Computed values

Hf4Al2CN (P-3m1) by r²SCAN+rVV10 (remark: doubtful: it includes the strain energy of another functional's geometry) -> formation energy -1.03 eV atom⁻¹
intermetallic Zr2CuZn (P4/mmm) by HSE06 hybrid DFT -> formation energy -0.17 eV atom⁻¹
intermetallic TiZr2 (I4/mmm) by vdW-DF2 -> formation energy 0.07 eV atom⁻¹
cadmium niobium oxide CdNb2O6 (C2/m) by DFT (PBEsol) -> formation energy -2.39 eV atom⁻¹